Computed values

compound, space group, case, theory, remark, E_form [eV]
Y3PdNiCuAl3, P3, "neutral Y vacancy, 27-atom cell, from the pure elements", vdW-DF-cx, doubtful: it includes the strain energy of another functional's geometry, 3.7
Nb2Ni2GeSi, P4mm, "neutral niobium vacancy (V_Nb) (next to 1 Ge, 4 Nb, 4 Ni and 4 Si), 24-atom cell, chemical potentials of the pure elements", rev-vdW-DF2, doubtful: it includes the strain energy of another functional's geometry, 2.9
InAlPSb, Cm, "neutral aluminum vacancy (V_Al) (site 3 of 4), 32-atom cell, chemical potentials of the pure elements", r2SCAN, -, 2.9
Zr2CuAs4, P-4m2, "neutral zirconium-on-copper antisite defect (Zr_Cu), 28-atom cell, chemical potentials of the pure elements", PBEsol, doubtful, 1.0
Ba5Bi2O2, P4/mmm, "neutral oxygen vacancy (V_O), 36-atom cell, chemical potentials of the pure elements", PBEsol, -, 5.4
Zr2FeSi2, C2/m, "neutral iron-on-silicon antisite defect (Fe_Si) (9-fold site), 30-atom cell, chemical potentials of the pure elements", PBEsol, -, 2.5
SrRuP, P4/nmm, "neutral strontium vacancy (V_Sr), 24-atom cell, chemical potentials of the pure elements", MACE-MPA-0 (machine-learned potential), -, 2.2
Sn2F3Cl, P2_13, "neutral interstitial chlorine (Cl_i), 24-atom cell, chemical potentials of the pure elements", rMS-RPBEl, doubtful: it includes the strain energy of another functional's geometry, 0.9
Ni2Cu7, P-31m, "neutral copper vacancy (V_Cu) (next to 10 Cu and 2 Ni), nickel-rich, 27 atoms/cell", r2SCAN, -, 1.3
Mo2Se3Te, Pm, "neutral molybdenum vacancy (V_Mo) (next to 2 Mo, 5 Se and 1 Te), 24-atom cell, chemical potentials of the pure elements", r²SCAN+D3(BJ), -, 3.0
MgPt3O8, R-3m, "neutral Cu interstitial, 48-atom cell, from the pure elements", HSE06+D3(BJ), doubtful: it includes the strain energy of another functional's geometry, -3.3
In2Al4PSb5, P1, "neutral In-on-Sb antisite (site 3 of 5), 24-atom cell, from the pure elements", r2SCAN, doubtful, 2.1
KH3Cu2P2O8F2, C2/m, "neutral phosphorus vacancy (V_P), 36-atom cell, chemical potentials of the pure elements", PBEsol, doubtful, 10.1
Mg3Cd2HgTe6, P3m1, "neutral mercury vacancy (V_Hg), 48-atom cell, chemical potentials of the pure elements", AM05, doubtful: it includes the strain energy of another functional's geometry, 2.1
BaBe2ZnB2O6F2, P-3, "neutral Zn-on-Be antisite, 42-atom cell, from the pure elements", r2SCAN, -, 3.6
SnGe9Si6, R3m, "neutral silicon vacancy (V_Si) (site 4 of 6), 48-atom cell, chemical potentials of the pure elements", HSE06, doubtful: it includes the strain energy of another functional's geometry, 1.7
Ni2InSn, Pmm2, "neutral indium vacancy (V_In) (next to 2 In, 6 Ni and 1 Sn), 24-atom cell, chemical potentials of the pure elements", HSE06, doubtful: it includes the strain energy of another functional's geometry, 2.0
Nb5S2, P-1, "neutral S-on-Nb antisite (13-fold site), 28-atom cell, Nb-rich", AM05, doubtful: it includes the strain energy of another functional's geometry, 2.4
Pb4SSe3, Pmm2, "neutral interstitial selenium (Se_i), 32-atom cell, chemical potentials of the pure elements", rVV10, -, 1.7
Au3In4Sb2, P3m1, "neutral gold vacancy (V_Au) (next to 7 In and 1 Sb), 36-atom cell, chemical potentials of the pure elements", r2SCAN, -, 0.9
YbCuPbSe3, Cmcm, "neutral lead vacancy (V_Pb), 36-atom cell, chemical potentials of the pure elements", MACE-MPA-0 (machine-learned potential), -, 2.2
HfZrPd4In2, P-6m2, "neutral interstitial zirconium (Zr_i), 32-atom cell, chemical potentials of the pure elements", HSE06, doubtful: it includes the strain energy of another functional's geometry, 0.9
Ga8P3As2Sb3, P3m1, "neutral antimony-on-phosphorus antisite defect (Sb_P) (site 3 of 3), 48-atom cell, chemical potentials of the pure elements", PBEsol, -, 0.4
AuSn3, C2, "neutral interstitial gold (Au_i), tin-rich, 32 atoms/cell", PBEsol, doubtful, 0.8
HfSeTe, C2/m, "neutral Te vacancy, 36-atom cell, from the pure elements", optB88-vdW, doubtful: it includes the strain energy of another functional's geometry, 3.0
Ti4Pt4Ge3Si, Cm, "neutral Pt-on-Ge antisite (site 1 of 3), 36-atom cell, from the pure elements", PBEsol, doubtful, 2.5
Li4HF3, Pm-3m, "neutral fluorine vacancy (V_F), 32-atom cell, chemical potentials of the pure elements", HSE06, -, 7.1
Ag6TaNbS8, P-4m2, "neutral sulfur vacancy (V_S) (next to 3 Ag and 1 Nb), 32-atom cell, chemical potentials of the pure elements", MACE-MPA-0 (machine-learned potential), -, 2.6
Ga4AsSb3, P-4m2, "neutral interstitial arsenic (As_i), 32-atom cell, chemical potentials of the pure elements", BEEF-vdW, doubtful: it includes the strain energy of another functional's geometry, 3.0
V2IrC, P6_3/mmc, "neutral iridium vacancy (Vac_Ir), 32-atom cell, chemical potentials of the pure elements", PBEsol, -, 3.5
Hf2SnS6, -, "neutral hafnium vacancy (V_Hf) in a sheet, 36-atom cell, chemical potentials of the pure elements", PBEsol, -, 6.8
Sc2Ti2Sn2O, I4/mmm, "neutral nitrogen at an interstitial site (N_i), 35-atom cell, chemical potentials of the pure elements", PBEsol, -, -1.3